Calculated properties

revPBE gives a two-dimensional structure of WSSe (+3% uniaxial strain in its plane, at right angles to a shortest lattice vector) an ionization potential (IP) of 5.33 eV.

PBE+D3 predicts that Al3B5P8 (P3m1) (on the lattice of Al3B5As8) has a DOS within ~0.4 eV of E_F of 0.291 states/eV per atom.

r2SCAN gives Ga₃AuSm (I4̄m2) a net spin moment of 1.15 μB per atom.

PBEsol gives VNaO₂ (C2/m) (+2.4% biaxial strain in the (100) plane) a net spin moment of 0.00 μB per atom.

r2SCAN gives a sheet of CoCl2 (+1.2% biaxial strain in its plane) a largest single-site spin moment (m_max) of 2.614 μ_B, an elastic strain energy of 1.936 meV per atom and an average in-plane stress (tensile positive) of 0.693 N/m.

PBEsol gives LiKTe (P4/nmm) a lowest q = 0 optical phonon frequency ν_opt (minus sign if imaginary) of 68.44 cm^-1, an average high-frequency dielectric constant of 4.596, a static refractive index n(0) averaged over directions of 2.144 and a birefringence n_∥ − n_⊥ relative to the optic axis of -0.081.

revPBE gives AlVB₄ (Pmmm) an average volume per atom of 8.1 A^3/atom.

PBEsol gives cristobalite-type BAsO₄ (I4̄) (+3% biaxial strain in the (110) plane, other dimensions held) a lowest q = 0 optical phonon frequency ν_opt (minus sign if imaginary) of 183.1 cm^-1, an average high-frequency dielectric constant of 3.023 and a static refractive index n(0) averaged over directions of 1.739. In experiments on unstrained BAsO4 (tetragonal, I-4), the refractive index is 1.68 (at 589 nm).